Simulation summary

VCoNiSi$_{6}$ (I4mm) | SevenNet-l3i5 (machine-learned potential) | bulk modulus 167 GPa
BaSr$_{2}$Ge$_{3}$O$_{9}$ (P4/mmm) | rigid-ion Morse (force field) | bulk modulus 196 GPa
Cd$_{2}$ZnS$_{2}$Se (P3m1) | PET-OMAD-S (machine-learned potential) | bulk modulus 60 GPa
Ga4Se3S (P3m1) | PBE+D3(BJ) | bulk modulus 32 GPa
ordered Sn$_{0.5}$Si$_{0.5}$C (P3m1) | SevenNet-l3i5 (machine-learned potential) | bulk modulus 179 GPa
ordered AlAs$_{0.5}$Sb$_{0.5}$ (P3m1) | DFT-PBE | bulk modulus 56 GPa
AlB2-type titanium diboride (P6/mmm) | DFT-r2SCAN | bulk modulus 260 GPa [experimental value: bulk modulus = 237 GPa]
CsCl-type RhIn | DFT-r2SCAN | bulk modulus 172 GPa